Calculated properties

WCo3Ni4 (space group I4/mmm), neutral W vacancy, 32-atom cell by optPBE-vdW => density of states within about 0.4 eV of the Fermi level 1.218 states/eV per atom, spin polarisation near the Fermi level -42.30 %, net spin moment of the cell 20.06 μB, largest spin moment on one atom 1.697 μB
Nb7Au (space group P4/mmm), Ta substituting for Nb (site 3 of 3), 1 in 28 by WC => density of states within about 0.4 eV of the Fermi level 0.902 states/eV per atom
trigonal Fr₂NbF₆ (space group P3̄m1, #164), neutral francium self-interstitial, 27-site supercell by DFT-HSE06 => density of states within about 0.4 eV of the Fermi level 0.270 states/eV per atom
monoclinic Pd₂Cu₂Sn (space group C2/m, #12), nickel replacing palladium, site fraction 1/12 by DFT-HSE06 => density of states within about 0.4 eV of the Fermi level 0.296 states/eV per atom
Cu2GeSe3 (space group P31m), Al substituting for Ge, 1 in 6 by DFT-HSE06 => density of states within about 0.4 eV of the Fermi level 0.168 states/eV per atom
WTi5C4Si2 (space group P3m1), neutral Si vacancy (next to 3 Ti and 3 W), 48-atom cell by DFT-HSE06 => density of states within about 0.4 eV of the Fermi level 0.283 states/eV per atom
monoclinic PtNb₂S₄Se₂ (space group C2/m, #12), neutral sulfur vacancy (next to 3 Nb), 27-site supercell by r2SCAN+rVV10 => density of states within about 0.4 eV of the Fermi level 0.259 states/eV per atom
hexagonal CaLaPt₂Ni₆B₂ (space group P6/mmm, #191), neutral nickel on the boron site, 36-site supercell by HSEsol (remark: doubtful: the average over energy may be far from the value at the Fermi level itself, and can even change the other way) => density of states within about 0.4 eV of the Fermi level 0.341 states/eV per atom